crystal & symmetry & theory & remark & formation energy [eV per atom] \\
\hline
SrZnAgSn2 & I-4m2 & PBEsol & - & -0.4 \\
Pt2Ni4Al3Ge3 & I4/mmm & SevenNet-l3i5 (machine-learned potential) & doubtful: it relaxed to a cell whose proportions differ from the given one's by over 8% & -0.5 \\
CdZn6S7 & R3m & mBEEF & doubtful: it includes the strain energy of another functional's geometry & -0.9 \\
Fe3Zn & Pm-3m & MACE-MPA-0 (machine-learned potential) & - & 0.0 \\